First-principles data

The F interstitial (Fᵢ) in monoclinic hafnium dioxide was studied in r2SCAN with HSE06 band edges (remark: a lower state may be missing), where its minimum stable charge q_min equals -1 e.

A substitutional Pt impurity at the Cd site (Pt_Cd) in sphalerite-type cadmium telluride was studied in DD-RSH-CAM (remark: a charge may not be stable), where its minimum stable charge q_min equals -2 e.

The C interstitial (Cᵢ) in diamond cubic silicon was studied in DD-RSH-CAM (remark: a charge may not be stable; a lower state may be missing; this method missed its lab check), where its minimum stable charge q_min equals -1 e.

Within hybrid DFT (HSE06), a substitutional Ti impurity at the Ca site (Ti_Ca) in fluorite calcium fluoride (remark: a charge may not be stable; this method missed its lab check) is found to have a minimum stable charge q_min of -2 e.

Within DD-RSH-CAM, interstitial W in Si2ON2 (space group Cmc21) (remark: a lower state may be missing; a further charge may be stable; the carriers may be the host's own; a charge may not be stable; this method missed its lab check) is found to have a minimum stable charge q_min of -4 e.

Mg on Al's site in Al7BN8 (space group Cm) (an ordered alloy, on the 4b site with 4 N neighbours at a mean 1.90 Å) was studied in DD-RSH-CAM (remark: a lower state may be missing; this method missed its lab check), where its minimum stable charge q_min equals -1 e.

A substitutional Y impurity at the W site (Y_W) in tungstenite (tungsten disulphide) (space group P6₃/mmc, #194) was studied in r2SCAN+rVV10 with HSE06 band edges (remark: a charge may not be stable; this method missed its lab check), where its minimum stable charge q_min equals -3 e.

Within r2SCAN with HSE06 band edges, a substitutional F impurity at the O site (F_O) in A-lanthanum(III) oxide (on the 1a site with 6 La + 6 O neighbours at a mean 2.94 Å) (remark: a further charge may be stable; this method missed its lab check) is found to have a minimum stable charge q_min of 0.00 e.

Within r2SCAN+rVV10 with HSE06 band edges, a substitutional Na impurity at the Mo site (Na_Mo) in 2H-molybdenum diselenide (remark: a further charge may be stable) is found to have a minimum stable charge q_min of -2 e.

Interstitial As in ferroelectric LiNbO3 (space group R3c) was studied in r2SCAN with HSE06 band edges (remark: a lower state may be missing; a charge may not be stable; a further charge may be stable), where its minimum stable charge q_min equals -1 e.

A substitutional Ga impurity at the Mo site (Ga_Mo) in molybdenite (molybdenum(IV) sulfide) (space group P6₃/mmc, #194) was studied in DD-RSH-CAM (remark: a lower state may be missing; this method missed its lab check), where its minimum stable charge q_min equals -2 e.

The C interstitial (Cᵢ) in rhombohedral aluminum trifluoride was studied in hybrid DFT (HSE06) (remark: a lower state may be missing; a further charge may be stable; this method missed its lab check), where its minimum stable charge q_min equals -2 e.

Within DD-RSH-CAM, a substitutional W impurity at the Zn site (W_Zn) in zinc-blende ZnTe (remark: a charge may not be stable) is found to have a minimum stable charge q_min of -2 e.

Within hybrid DFT (HSE06), a substitutional H impurity at the Sb site (H_Sb) in zinc-blende gallium antimonide (remark: a further charge may be stable) is found to have a minimum stable charge q_min of -2 e.

Within hybrid DFT (HSE06), N on O's site in monoclinic ZrO2 (space group P21/c) (on the 4e site with 3 Zr + 1 O neighbours at a mean 2.21 Å) (remark: a further charge may be stable; not checked against measurements) is found to have a minimum stable charge q_min of -1 e.

Within hybrid DFT (HSE06), the Si interstitial (Siᵢ) in sellaite (magnesium fluoride) (remark: a lower state may be missing; a charge may not be stable; this method missed its lab check) is found to have a minimum stable charge q_min of -3 e.

Within hybrid DFT (HSE06), interstitial Ni in ScAl7N8 (space group Cm) (an ordered alloy) (remark: a lower state may be missing; a charge may not be stable; this method missed its lab check) is found to have a minimum stable charge q_min of -2 e.

Interstitial As in zinc-blende ZnSe (space group F-43m) was studied in r2SCAN with HSE06 band edges (remark: a lower state may be missing; a further charge may be stable), where its minimum stable charge q_min equals -1 e.

A substitutional C impurity at the Bi site (C_Bi) in α-bismuth(III) telluride was studied in hybrid DFT (HSE06) (remark: this method missed its lab check), where its minimum stable charge q_min equals -1 e.

The Si interstitial (Siᵢ) in cubic ordered In₀.₇₅Al₀.₂₅As (space group P4̄3m, #215) (an ordered alloy) was studied in hybrid DFT (HSE06) (remark: a lower state may be missing; this method missed its lab check), where its minimum stable charge q_min equals 0.00 e.

Within DD-RSH-CAM, interstitial N in AlSb (space group F-43m) (remark: a lower state may be missing; this method missed its lab check) is found to have a minimum stable charge q_min of -3 e.

Within DD-RSH-CAM, Ag on Ge's site in zinc-blende GeSi (space group F-43m) (remark: a charge may not be stable) is found to have a minimum stable charge q_min of -2 e.

Within hybrid DFT (HSE06), the Al interstitial (Alᵢ) in 3R-indium monoselenide (remark: a lower state may be missing; a further charge may be stable; this method missed its lab check) is found to have a minimum stable charge q_min of 0.00 e.

Within r2SCAN+rVV10 with HSE06 band edges, a substitutional Sc impurity at the W site (Sc_W) in 2H-tungsten diselenide (space group P6₃/mmc, #194) (remark: a charge may not be stable; this method missed its lab check) is found to have a minimum stable charge q_min of -3 e.